DFT results

| crystal | case | method | remark | result |
|---|---|---|---|---|
| monoclinic HfO2(001) (aminated, bridging NH2: 3.8 nm⁻², bridging OH: 3.8 nm⁻²) | reaction MoF6 → MoF5* + F*, simulation cell cross-section 1.06 nm² | r²SCAN+rVV10 | other bonds change too; the slab has a lower form | d(Mo–O) of the new bond in the product 1.74 Å; d(F–Hf) of the new bond in the product 1.96 Å |
| amorphous Si3N4 with 4.3 NH2 and 4.3 NH per nm² | reaction N-H* + Si(NCO)4 → N-Si(NCO)3* + HNCO, 1.16 nm² cell | r²SCAN+rVV10 | this method missed its lab check on barriers; its edge-sharing tetrahedra may be unusually reactive; one patch of a glass that a learned potential made; the slab has a lower form | ΔE‡ (from the adsorbed state) 0.42 eV; transition-state energy relative to the separated reactants -0.56 eV |